Ru2Cu3Al5 (C2/m)
functional: MACE-MPA-0 (machine-learned potential)
heat of formation: -0.46 eV/atom

SnPbSi4C5Ge (Pm)
functional: DFT (PBE)
heat of formation: 0.39 eV/atom